DFT results

Sc2GaS in Cmcm, No. 63
functional: DFT-r2SCAN
surface energy for the energetically favored orientation and termination: 0.74 J/m²
work function ϕ of the energetically favoured termination of the easiest-to-form crystal face: 3.20 eV

Ta5Al3C in P63/mcm
functional: DFT-r2SCAN
surface energy for the energetically favored orientation and termination: 2.27 J/m²
work function ϕ of the energetically favoured termination of the easiest-to-form crystal face: 4.59 eV